When AlGaIn6As8 (space group R3m) is calculated with DFT (PBEsol), the V/N is 27 Å^3/atom.

When CdBeO2 (space group I-42d) (pressure: 3 GPa) is calculated with DFT (PBEsol), the V/N is 10 Å^3/atom.

When AlZnTi6 (space group Pm-3) is calculated with PET-OMAD-S (machine-learned potential), the V/N is 16 Å^3/atom.

We ran HSE06 hybrid DFT on Ge13C (space group I-4m2) (biaxial ε_∥ = +1%, (001) plane) and found that its V/N is 21 Å^3/atom.